Crystal, Case, Functional, Result
the fourth intermediate in the aqueous cleavage of the Si-N bond of Si(NHSiH3)F2-NHSiH3 (a cluster model of silicon nitride) by HF with HCl, "3 further explicit waters, etchant at 1 mol/L, its parts already together, associative path; at this point: adduct", ωB97M-V/SMD//B3LYP-D4, "Si-N Wiberg bond order (bond to the leaving group) 0.47; IAO charge on the central Si atom 1.92 e; IAO partial charge of the leaving nitrogen atom -0.92 e; WBI(Si–O, new bond) 0.45"
second transition state for cleavage of the Si-N bond in the silicon nitride cluster model Si(NH2)F2-N(SiH3)2 by aqueous H2F3⁻, "3 further explicit waters, etchant at 1 mol/L, associative path; at this point: 2 H transfers", ωB97M-V/SMD//B3LYP-D4, Si-N Wiberg bond order (bond to the leaving group) 0.72; IAO charge on the central Si atom 1.92 e; IAO partial charge of the leaving nitrogen atom -1.33 e
second transition state for Si-N bond cleavage in the silicon nitride cluster model Si(OH)3-NHSiH3 by HF in water, "no further explicit waters, etchant at 1 mol/L, associative path; at this point: Si-N breaks", ωB97M-V/SMD//B3LYP-D4, Si-N Wiberg bond order (bond to the leaving group) 0.11; IAO charge on the central Si atom 1.99 e; IAO partial charge of the leaving nitrogen atom -1.01 e
second intermediate in the aqueous cleavage of the Si-N bond of Si(NH2)2-NH in the ring Si(NH2)2NH(SiH2NH)3 (a cluster model of silicon nitride) by water, "3 further explicit waters, in pure water, associative path; at this point: adduct", ωB97M-V/SMD//B3LYP-D4, "Si-N Wiberg bond order (bond to the leaving group) 0.45; IAO charge on the central Si atom 1.74 e; IAO partial charge of the leaving nitrogen atom -0.96 e; WBI(Si–O, new bond) 0.76"
the first intermediate in the aqueous cleavage of the Si-N bond of Si(NH2)F2-N(SiH3)2 (a cluster model of silicon nitride) by F⁻ with NH4⁺, "3 further explicit waters, etchant at 1 mol/L, its parts already together, associative path; at this point: adduct", ωB97M-V/SMD//B3LYP-D4, Si-N Wiberg bond order (bond to the leaving group) 0.71; IAO charge on the central Si atom 1.90 e; IAO partial charge of the leaving nitrogen atom -1.33 e
first transition state in the aqueous cleavage of the Si-N bond of Si(OSiH3)3-NHSiH3 (a cluster model of silicon oxynitride) by HF with H3PO4, "3 further explicit waters, etchant at 1 mol/L, its parts already together, associative path; at this point: Si-F forms and 2 H transfers", ωB97M-V/SMD//B3LYP-D4, Si-N Wiberg bond order (bond to the leaving group) 0.53; IAO charge on the central Si atom 1.89 e; IAO partial charge of the leaving nitrogen atom -0.96 e; Wiberg bond index (WBI) for the incipient Si–F bond 0.14
second transition state for cleavage of the Si-N bond in the silicon nitride cluster model Si(NH2)2(OH)-NHSiH3 by aqueous OH⁻, "4 further explicit waters, etchant at 1 mol/L, associative path; at this point: H transfer", ωB97M-V/SMD//B3LYP-D4, Si-N Wiberg bond order (bond to the leaving group) 0.74; IAO charge on the central Si atom 1.75 e; IAO partial charge of the leaving nitrogen atom -1.18 e
INT2 of the aqueous Si–N bond cleavage in the SiF3–NHSiF3 silicon nitride model cluster by HF with H3O⁺, "3 further explicit waters, etchant at 1 mol/L, its parts already together, associative path; at this point: adduct", ωB97M-V/SMD//B3LYP-D4, Si-N Wiberg bond order (bond to the leaving group) 0.41; IAO charge on the central Si atom 2.09 e; IAO partial charge of the leaving nitrogen atom -1.01 e
the second transition state in the aqueous cleavage of the Si-N bond of SiF3-N(SiH3)2 (a cluster model of silicon nitride) by acetic acid, "3 further explicit waters, etchant at 1 mol/L, associative path; at this point: H transfer", ωB97M-V/SMD//B3LYP-D4, Si-N Wiberg bond order (bond to the leaving group) 0.74; IAO charge on the central Si atom 1.97 e; IAO partial charge of the leaving nitrogen atom -1.34 e
second transition state for cleavage of the Si-N bond in the silicon nitride cluster model Si(OH)3-NHSiH3 by aqueous OH⁻, "2 further explicit waters, etchant at 1 mol/L, associative path; at this point: H transfer", ωB97M-V/SMD//B3LYP-D4, Si-N Wiberg bond order (bond to the leaving group) 0.47; IAO charge on the central Si atom 1.83 e; IAO partial charge of the leaving nitrogen atom -1.06 e
"TS2 of the aqueous SiF3-NHCH3 + H2O reaction assisted by H3PO4 (Si–N cleavage, cluster model of SiCN)", "3 further explicit waters, etchant at 1 mol/L, associative path; at this point: 2 H transfers", ωB97M-V/SMD//B3LYP-D4, Si-N Wiberg bond order (bond to the leaving group) 0.74; IAO charge on the central Si atom 1.95 e; IAO partial charge of the leaving nitrogen atom -0.83 e
second transition state for Si-N bond cleavage in the silicon nitride cluster model Si(NH2)2(OH)-NHSiH3 by HF in water, "no further explicit waters, etchant at 1 mol/L, associative path; at this point: H transfer", ωB97M-V/SMD//B3LYP-D4, Si-N Wiberg bond order (bond to the leaving group) 0.43; IAO charge on the central Si atom 1.81 e; IAO partial charge of the leaving nitrogen atom -1.08 e
fifth transition state in the aqueous cleavage of the Si-N bond of Si(NH2)3-N(CH3)SiH3 (a cluster model of SiCN) by HF with H3O⁺, "3 further explicit waters, etchant at 1 mol/L, its parts already together, associative path; at this point: H transfer", ωB97M-V/SMD//B3LYP-D4, Si-N Wiberg bond order (bond to the leaving group) 0.54; IAO partial charge of the leaving nitrogen atom -0.86 e
the first transition state in the aqueous cleavage of the Si-N bond of Si(NH2)2(OH)-NHSiH3 (a cluster model of silicon nitride) by HF, "1 further explicit water, etchant at 1 mol/L, associative path; at this point: Si-F forms", ωB97M-V/SMD//B3LYP-D4, Si-N Wiberg bond order (bond to the leaving group) 0.83; IAO charge on the central Si atom 1.82 e; IAO partial charge of the leaving nitrogen atom -1.18 e; Wiberg bond index (WBI) for the incipient Si–F bond 0.17
fifth intermediate in the aqueous cleavage of the Si-N bond of Si(CH3)(NH2)2-NHSiH3 (a cluster model of SiCN) by H2F3⁻, "3 further explicit waters, etchant at 1 mol/L, associative path; at this point: adduct", ωB97M-V/SMD//B3LYP-D4, Si-N Wiberg bond order (bond to the leaving group) 0.39; IAO charge on the central Si atom 1.72 e; IAO partial charge of the leaving nitrogen atom -0.93 e
the first intermediate in the aqueous cleavage of the Si-N bond of Si(NHSiH3)F2-NHSiH3 (a cluster model of silicon nitride) by HF with HCl, "3 further explicit waters, etchant at 1 mol/L, its parts already together, associative path; at this point: adduct", ωB97M-V/SMD//B3LYP-D4, Si-N Wiberg bond order (bond to the leaving group) 0.53; IAO charge on the central Si atom 1.94 e; IAO partial charge of the leaving nitrogen atom -0.95 e